Calculated properties

[r2SCAN meta-GGA] LaIrNbO₆ (P3̄1c): formation energy = -2.5 eV/atom
[HSE06 hybrid DFT] Cd₃P₂O₈ (P1̄): calculated band gap = 4.1 eV
[HSE06 hybrid DFT] Zr₂MoGe₆ (C222): volume = 17 Å³/atom
[r2SCAN meta-GGA] ZrIr6Al (P4/mmm), +2% uniaxial strain along [001]: volume = 15 Å³/atom